First-principles data

crystal & space group & system & method & remark & result \\
\hline
VRh2Ga & I4/mmm & - & r²SCAN & - & a-axis length 3.972 Å; unit-cell edge length c 6.887 Å \\
NdBr$_{3}$ & Cmcm & two-dimensional crystal, 2 layers & rVV10 & - & E$_{vac}$ − E$_{CBM}$ 6.15 eV \\
Rh$_{4}$Pt$_{5}$Zn(101) surface & P4/mmm & 8.1 Å film & WC & - & calculated energy band gap 0.00 eV \\
SrRuFeO$_{6}$ & P312 & - & r²SCAN & - & maximum local spin moment 2.494 μ_B \\
HfS$_{2}$ & - & Ti replacing Hf (TiHf) in a sheet, 25% Ti & vdW-DF2 & - & ionisation energy 6.63 eV \\
MgCoGe & P4/nmm & Rh replacing Co (RhCo), 1 in 8 & r²SCAN & - & D(E) averaged from about 0.4 eV below to about 0.4 eV above E$_{F}$ 0.514 states/eV per atom \\
β-Al2TiO5 & Cmcm & Sn substituting for Al, 1 in 12 & r²SCAN & - & a-axis length 3.621 Å; b lattice parameter 9.450 Å; unit-cell edge length c 9.732 Å; average distance from the impurity site to the 6 nearest atoms 2.036 Å; relative change in volume per atom 2.547 % \\
WAl$_{5}$ & P6$_{3}$22 & Mo replacing W (MoW), 1 in 6 & HSE & - & D(E) averaged from about 0.4 eV below to about 0.4 eV above E$_{F}$ 0.157 states/eV per atom \\
PdAuSb$_{2}$(10-10) surface & P-3m1 & 14.7 Å film & r2SCAN+SOC & - & workfunction 4.65 eV \\
La4InTe3 & I4/mmm & - & r²SCAN & - & V/N 34.7 Å^3/atom \\
TaWS$_{4}$ & P-6m2 & - & vdW-DF-cx & - & D(E) averaged from about 0.4 eV below to about 0.4 eV above E$_{F}$ 0.345 states/eV per atom \\
Mn$_{23}$C$_{6}$ & Fm-3m & - & r²SCAN & doubtful & D(E) averaged from about 0.4 eV below to about 0.4 eV above E$_{F}$ 0.699 states/eV per atom; DOS spin polarization near E$_{F}$ 6.25 %; maximum local spin moment 3.490 μ_B \\